Compound & Space group & Method & Result \\
\hline
Ac2InO2 & I4/mmm & r2SCAN meta-GGA & bulk modulus B 51 GPa \\
monoclinic Al1 Cl1 Te3 Ti1(001) surface & Pm & r²SCAN+D4 & specific surface energy 0.08 J/m2 \\
rhombohedral Ba1 O16 P4 Sb2 & R-3 & G₀W₀@r²SCAN & calculated Eg^G₀W₀ 5.01 eV \\
tetragonal K1 Nb3 Ru8 Sn5 Sr2 & P4/mmm & r2SCAN meta-GGA & shear modulus μ 28 GPa; modulus of elasticity 71 GPa \\